First-principles data

When S on N's site next to Zr on Al's site in wurtzite AlN [P63mc] (charge -1, spin 1/2, about C1 symmetry, nucleus: Al with 4 N at 1.82 to 1.91 Å, 3.12 Å from the atom with the most spin) is calculated with PBEsol on HSE06 geometries (remark: the ground state is unsure; the isotropic part lacks core polarization), the ²⁷Al isotropic hyperfine coupling constant is 8.23 MHz and the axial part b of the aluminum-27 hyperfine interaction (A∥ = A_iso + 2b) is 0.98 MHz.